DFT results

- lithium orthotantalate (Li3TaO4) (space group C2/m, #12), neutral Ta vacancy defect (Vac_Ta), 48-atom supercell, referenced to the pure elements: MACE-MPA-0 (machine-learned potential) ΔEf 15.82 eV
- Ti6C2NO3 (space group C2/m, #12), neutral O vacancy defect (Vac_O) (site 2 of 2), 36-atom supercell, referenced to the pure elements: r2SCAN ΔEf 5.14 eV
- Au2InAl3 (space group P-4m2), neutral Au interstitial, 24-atom cell, from the pure elements: HSE06 (remark: doubtful: it includes the strain energy of another functional's geometry) ΔEf 0.79 eV
- Sc5InN6 (space group Pmmm), neutral Sc vacancy (site 2 of 3), 48-atom cell, from the pure elements: PET-OMat-S (machine-learned potential) ΔEf 8.89 eV
- K2PbZrTe4 (space group P2/m, #10), neutral Pb vacancy defect (Vac_Pb), 32-atom supercell, referenced to the pure elements: rVV10 (remark: doubtful: it includes the strain energy of another functional's geometry) ΔEf 2.22 eV
- Hf3SnO8 (space group C2/m), neutral O vacancy (site 2 of 3), 36-atom cell, from the pure elements: PBEsol ΔEf 4.50 eV
- RhPd3Ge4 (space group Pm, #6), neutral Ge vacancy defect (Vac_Ge) (site 2 of 4), 32-atom supercell, referenced to the pure elements: r2SCAN ΔEf 1.69 eV
- Mo2VSe6 (space group Cm, #8), neutral interstitial vanadium, 27-atom supercell, referenced to the pure elements: rVV10 ΔEf -0.07 eV
- Hf4Mn (space group I4/m, #87), neutral C at an interstitial site (C_i), in the hafnium-rich limit, using a cell of 25 atoms: PBEsol ΔEf -1.48 eV
- Na2LiScCl6 (space group R3), neutral Sc on the Na site (site 2 of 2), 40-atom cell, from the pure elements: r2SCAN+D3(BJ)-ATM (remark: doubtful: it includes the strain energy of another functional's geometry) ΔEf 1.17 eV
- Nb2MoRu (space group Fm-3m, #225), neutral Ru vacancy defect (Vac_Ru), 32-atom supercell, referenced to the pure elements: HSE06 (remark: doubtful: it includes the strain energy of another functional's geometry) ΔEf 3.88 eV
- Al3P2As (space group P-4m2, #115), neutral Al vacancy defect (Vac_Al) (site 1 of 4), 48-atom supercell, referenced to the pure elements: MACE-MPA-0 (machine-learned potential) ΔEf 3.78 eV
- barium thiosilicate (Ba2SiS4) (space group Ama2, #40), neutral S antisite on the Si site (S_Si), 28-atom supercell, referenced to the pure elements: r2SCAN ΔEf 4.51 eV
- TiP2S6 (space group R3, #146), neutral Ti vacancy defect (Vac_Ti), 36-atom supercell, referenced to the pure elements: rVV10 ΔEf 7.67 eV
- YSc2RhAl3Si2 (space group Amm2, #38), neutral Sc vacancy defect (Vac_Sc), 36-atom supercell, referenced to the pure elements: PET-OMAD-S (machine-learned potential) ΔEf 3.26 eV
- RuCoGaSi (space group F-43m, #216), neutral Ga antisite on the Co site (Ga_Co), 32-atom supercell, referenced to the pure elements: mBEEF (remark: doubtful: it includes the strain energy of another functional's geometry) ΔEf 3.15 eV